Task: estimate the HSE06 result for Mg₃Y₂Au₄ (space group #164) (remark: doubtful: it includes the strain energy of another functional's geometry).
Answer: formation energy per atom -0.67 eV atom⁻¹

Q: What does PBEsol give for Mo replacing vanadium in ZrNbV₄ (space group #216) (1 out of 16)?
A: The ΔE_sub is -0.44 eV.